First-principles data

compound & space group & theory & remark & result \\
\hline
rhombohedral Cu4Hf7S16 (copper hafnium sulfide) & R3m & r²SCAN & - & volume 20.7 Å³/atom \\
orthorhombic Mg-Pd-Sn compound Mg6Pd2Sn & Immm & r²SCAN & - & nearest neighbours (Mg–Pd) 2.59 Å; nearest neighbours (Pd–Sn) 2.78 Å; nearest neighbours (Mg–Sn) 3.00 Å \\
tetragonal Ni6GaSe2 (nickel gallium selenide) & I4mm & r²SCAN & metallic, and in good metals electrons carry most of the heat & bulk over shear modulus 2.16; longitudinal sound speed 5.11 km/s; transverse sound speed 2.74 km/s; mean sound speed 3.06 km/s; Debye temperature 386 K; minimum lattice thermal conductivity 1.1 W/(m K) \\
monoclinic Ba3Te2F2 & C2/m & r2SCAN+rVV10 & - & nearest neighbours (Ba–F) 2.60 Å; nearest neighbours (Ba–Te) 3.37 Å \\
trigonal LaAl2Ge2 (lanthanum aluminum germanide) & P-3m1 & r²SCAN & - & states at the Fermi level per eV per atom of its element (La 5d) 0.72; states at the Fermi level per eV per atom of its element (La 4f) 0.11; states at the Fermi level per eV per atom of its element (Al 3p) 0.13; states at the Fermi level per eV per atom of its element (Ge 4s) 0.043; states at the Fermi level per eV per atom of its element (Ge 4p) 0.13 \\
rhombohedral Y-Pt-Au-Zn compound YPtAuZn & R3m & r²SCAN & - & colour CIELAB (L*) 80; colour CIELAB (a*) 6; colour CIELAB (b*) 10; colour CIELAB (C*) 12 \\
La8CO4N3 & R-3m & r²SCAN & - & reflectance (450 nm) 14 %; reflectance (550 nm) 9 %; reflectance (633 nm) 13 %; reflectance (650 nm) 16 % \\
CrPd6Pt2 & P-1 & r²SCAN & - & theoretical band gap 0.00 eV \\